Computed values

Calculations on tetragonal Ca2Pd3GaGe4 (space group P-4m2) with r2SCAN meta-GGA yield a 4d orbital population per Pd atom (occupied states) of 9.3, a band center ε_4d − EF of occupied Pd states of -3.61 eV, a 4s orbital population per Ga atom (occupied states) of 1.1, a band center ε_4s − EF of occupied Ga states of -7.03 eV, a 4p orbital population per Ga atom (occupied states) of 2.3 and a band center ε_4p − EF of occupied Ga states of -4.24 eV. With r2SCAN meta-GGA, we obtain for orthorhombic TmPtGa (space group Pnma) a 4p orbital population per Ga atom (occupied states) of 2.3 and a band center ε_4p − EF of occupied Ga states of -3.11 eV. With r2SCAN meta-GGA, we obtain for tetragonal Pd7SnSi2 (space group I4/mmm) a 4d orbital population per Pd atom (occupied states) of 9.3, a band center ε_4d − EF of occupied Pd states of -3.56 eV, a 5s orbital population per Sn atom (occupied states) of 1.4, a band center ε_5s − EF of occupied Sn states of -7.98 eV, a 5p orbital population per Sn atom (occupied states) of 2.6 and a band center ε_5p − EF of occupied Sn states of -4.13 eV. With r2SCAN meta-GGA, we obtain for tetragonal YbPd2As2 (space group I4/mmm) a 5d orbital population per Yb atom (occupied states) of 1.7, a 4f orbital population per Yb atom (occupied states) of 13.8, a band center ε_4f − EF of occupied Yb states of -0.35 eV, a 4d orbital population per Pd atom (occupied states) of 9.3, a band center ε_4d − EF of occupied Pd states of -3.47 eV and a 4s orbital population per As atom (occupied states) of 1.5. Calculations on monoclinic Ca5Ag4 (space group P2_1/c) with r2SCAN meta-GGA yield a 4d orbital population per Ag atom (occupied states) of 9.9 and a band center ε_4d − EF of occupied Ag states of -5.09 eV. With r2SCAN meta-GGA, we obtain for rhombohedral CaAl2As2O7 (space group R32) a 2p orbital population per O atom (occupied states) of 5.1 and an occupied O 2p band centre relative to the VBM of -2.91 eV. Calculations on rhombohedral Yb3ScO6 (space group R-3) with r2SCAN meta-GGA yield a 5d orbital population per Yb atom (occupied states) of 1.2, an occupied Yb 5d band centre relative to the VBM of -3.01 eV, a 4f orbital population per Yb atom (occupied states) of 13, an occupied Yb 4f band centre relative to the VBM of -1.45 eV, a 3d orbital population per Sc atom (occupied states) of 1.2 and an occupied Sc 3d band centre relative to the VBM of -2.98 eV. Calculations on monoclinic C10H6Br2Cl2CuI2N2 (space group C2/c) with r2SCAN+rVV10 yield a 1s orbital population per H atom (occupied states) of 0.7, an occupied H 1s band centre relative to the VBM of -6.16 eV, a 5p orbital population per I atom (occupied states) of 4.9, an occupied I 5p band centre relative to the VBM of -1.46 eV, a 4p orbital population per Br atom (occupied states) of 4.9 and an occupied Br 4p band centre relative to the VBM of -2.55 eV. Calculations on HfRuPtGa (space group I-4m2) with r2SCAN meta-GGA yield a 5d orbital population per Hf atom (occupied states) of 2.9, a band center ε_5d − EF of occupied Hf states of -3.37 eV, a 4d orbital population per Ru atom (occupied states) of 7.5, a band center ε_4d − EF of occupied Ru states of -2.20 eV, a 5d orbital population per Pt atom (occupied states) of 8.8 and a band center ε_5d − EF of occupied Pt states of -4.32 eV. Calculations on tetragonal Sr2Ti2Sb2OF2 (space group I4/mmm) with r2SCAN meta-GGA yield a 2p orbital population per O atom (occupied states) of 4.9, a band center ε_2p − EF of occupied O states of -6.12 eV, a 2p orbital population per F atom (occupied states) of 5.8 and a band center ε_2p − EF of occupied F states of -6.79 eV. With r2SCAN meta-GGA, we obtain for tetragonal La2MgZn4Ga3 (space group P-4m2) a 5d orbital population per La atom (occupied states) of 2.5, a band center ε_5d − EF of occupied La states of -1.99 eV, a 4f orbital population per La atom (occupied states) of 0.1, a band center ε_4f − EF of occupied La states of -1.47 eV, a 3d orbital population per Zn atom (occupied states) of 9.9 and a band center ε_3d − EF of occupied Zn states of -7.41 eV. With r2SCAN meta-GGA, we obtain for La2PdAg (space group P21/m) a 5d orbital population per La atom (occupied states) of 2.1, a band center ε_5d − EF of occupied La states of -1.80 eV, a 4f orbital population per La atom (occupied states) of 0.1, a band center ε_4f − EF of occupied La states of -1.91 eV, a 4d orbital population per Pd atom (occupied states) of 9.2 and a band center ε_4d − EF of occupied Pd states of -3.25 eV. With r2SCAN+U, we obtain for monoclinic Cs5Ce2F12 (space group C2/m) a 5p orbital population per Cs atom (occupied states) of 5.9, a band center ε_5p − EF of occupied Cs states of -8.13 eV, a 5d orbital population per Ce atom (occupied states) of 1.1, a band center ε_5d − EF of occupied Ce states of -4.99 eV, a 4f orbital population per Ce atom (occupied states) of 0.9 and a band center ε_4f − EF of occupied Ce states of -1.63 eV. Calculations on Ag6V2O5(AsO4)2 (space group C2/c) with r2SCAN meta-GGA yield a 4d orbital population per Ag atom (occupied states) of 9.9, an occupied Ag 4d band centre relative to the VBM of -1.80 eV, a 3d orbital population per V atom (occupied states) of 2.9, an occupied V 3d band centre relative to the VBM of -4.22 eV, a 4s orbital population per As atom (occupied states) of 0.5 and an occupied As 4s band centre relative to the VBM of -9.64 eV. Calculations on monoclinic HfZrTiPd4As4 (space group Pm) with r2SCAN meta-GGA yield a 4d orbital population per Pd atom (occupied states) of 9.2, a band center ε_4d − EF of occupied Pd states of -3.74 eV, a 4s orbital population per As atom (occupied states) of 1.6, a band center ε_4s − EF of occupied As states of -12.00 eV, a 4p orbital population per As atom (occupied states) of 3.7 and a band center ε_4p − EF of occupied As states of -4.10 eV. Calculations on hexagonal ThCuSi (space group P-6m2) with r2SCAN meta-GGA yield a 6d orbital population per Th atom (occupied states) of 2.9, a band center ε_6d − EF of occupied Th states of -2.35 eV, a 5f orbital population per Th atom (occupied states) of 0.5, a band center ε_5f − EF of occupied Th states of -1.84 eV, a 3d orbital population per Cu atom (occupied states) of 9.6 and a band center ε_3d − EF of occupied Cu states of -3.65 eV. Calculations on γ-Cu9Al4 with r2SCAN meta-GGA yield a 3d orbital population per Cu atom (occupied states) of 9.7, a band center ε_3d − EF of occupied Cu states of -3.60 eV, a 3p orbital population per Al atom (occupied states) of 2.7 and a band center ε_3p − EF of occupied Al states of -4.02 eV. Calculations on trigonal Ba3Bi2FeO9 (space group P-3m1) with r2SCAN+U yield a 5p orbital population per Ba atom (occupied states) of 5.9, a band center ε_5p − EF of occupied Ba states of -12.01 eV, a 6s orbital population per Bi atom (occupied states) of 1.2, a band center ε_6s − EF of occupied Bi states of -9.47 eV, a 6p orbital population per Bi atom (occupied states) of 1.1 and a band center ε_6p − EF of occupied Bi states of -5.25 eV. With r2SCAN+rVV10, we obtain for monoclinic K3DyAs2S8 (space group C2/c) a 3p orbital population per K atom (occupied states) of 6.0, an occupied K 3p band centre relative to the VBM of -12.88 eV, a 5d orbital population per Dy atom (occupied states) of 1.8, a 4s orbital population per As atom (occupied states) of 1.4, an occupied As 4s band centre relative to the VBM of -12.94 eV and a 4p orbital population per As atom (occupied states) of 2.7. With r2SCAN meta-GGA, we obtain for orthorhombic Sr3Sn2O7 (space group Cmcm) a 5s orbital population per Sn atom (occupied states) of 0.6, an occupied Sn 5s band centre relative to the VBM of -6.32 eV, a 5p orbital population per Sn atom (occupied states) of 0.9, an occupied Sn 5p band centre relative to the VBM of -3.49 eV, a 2p orbital population per O atom (occupied states) of 5.2 and an occupied O 2p band centre relative to the VBM of -1.49 eV. With r2SCAN meta-GGA, we obtain for rhombohedral Sc4IrCu2Ga (space group R-3m) a 3d orbital population per Sc atom (occupied states) of 1.9, a band center ε_3d − EF of occupied Sc states of -2.23 eV, a 5d orbital population per Ir atom (occupied states) of 8.1, a band center ε_5d − EF of occupied Ir states of -3.03 eV, a 3d orbital population per Cu atom (occupied states) of 9.7 and a band center ε_3d − EF of occupied Cu states of -3.26 eV. Calculations on monoclinic C14H10Br2CoN2S2 (space group P2/c) with r2SCAN+rVV10 yield a 2p orbital population per C atom (occupied states) of 2.8, an occupied C 2p band centre relative to the VBM of -5.33 eV, a 3p orbital population per S atom (occupied states) of 3.7, an occupied S 3p band centre relative to the VBM of -4.21 eV, a 4p orbital population per Br atom (occupied states) of 5.6 and an occupied Br 4p band centre relative to the VBM of -1.73 eV. Calculations on tetragonal Ta2VW3 (space group P4/mmm) with r2SCAN meta-GGA yield a 5d orbital population per Ta atom (occupied states) of 4.0, a band center ε_5d − EF of occupied Ta states of -2.20 eV, a 3d orbital population per V atom (occupied states) of 3.9, a band center ε_3d − EF of occupied V states of -1.50 eV, a 5d orbital population per W atom (occupied states) of 5.0 and a band center ε_5d − EF of occupied W states of -2.08 eV. Calculations on tetragonal Ca2Ni3CuSn4 (space group P-4m2) with r2SCAN meta-GGA yield a 5p orbital population per Sn atom (occupied states) of 3.3 and a band center ε_5p − EF of occupied Sn states of -2.94 eV.